Calculated properties

Q: What does r2SCAN with semicore states give for an O atom (bonded to 3 In and 1 Ga at 1.86 to 2.40 Å) in In-Ga-Zn oxide (amorphous, 3:2:1 metal atomic ratio) (defect-free, melt-quenched sample 5) (remark: such values missed their lab check; a learned potential made the glass)?
A: The quadrupole coupling C_Q of ¹⁷O is 2.59 MHz.

Q: What does HSE06 on r2SCAN geometries give for an O atom (bonded to 2 Ga and 1 Zn; 3.07 Å from the defect) at interstitial H (charge -1; as a hydroxyl; nearest metals Zn at 2.5 Å, Ga at 2.5 Å, Ga at 2.6 Å, Ga at 2.6 Å and Ga at 2.8 Å) in amorphous Ga-Zn-O with Ga:Zn = 5:1 (remark: such values missed their lab check; a learned potential made the glass; metals trap two of the electrons)?
A: The quadrupole coupling C_Q of ¹⁷O is 5.15 MHz.

Task: estimate the r²SCAN result for an O atom (bonded to 2 In and 2 Zn; 3.75 Å from the defect) at an O vacancy holding one H (charge -1; as H on metal; the missing O was bonded to 2 In and 2 Zn; nearest metals Zn at 1.8 Å, In at 1.8 Å, Zn at 2.3 Å, In at 2.3 Å and Zn at 3.3 Å) in amorphous In-Zn-O with In:Zn = 2:1 (remark: such values missed their lab check; a learned potential made the glass; the structure isn't a minimum in HSE06; it may ionize in a larger cell; metals trap two of the electrons, and in HSE06 such forms are almost never as stable as charge +1).
Answer: quadrupole coupling C_Q of ¹⁷O 2.52 MHz and field-gradient asymmetry η 0.70

Task: estimate the r2SCAN with semicore states result for an O atom (bonded to 2 Ga and 1 Zn at 1.83 to 1.98 Å) in In-Ga-Zn oxide (amorphous, 2:3:1 metal atomic ratio) (defect-free, melt-quenched sample 5) (remark: such values missed their lab check; a learned potential made the glass).
Answer: quadrupole coupling C_Q of ¹⁷O 6.12 MHz